Calculated properties

Formula  Symmetry  Theory  Optical absorption threshold at 10 per micron [eV]  Reflectance at 589 nm [%]  RI at 589 nm  Extinction coefficient κ (λ = 589 nm)  RI at 193 nm  Extinction coefficient κ (λ = 193 nm)
rhodium bismuth selenide RhBiSe  P2$_1$3  mTASK  1.226  53.25  4.461  2.889  1.214  1.988